Calculated properties

r2SCAN gives chalcopyrite silver aluminium telluride a magnetization M of 0.00 μB per atom.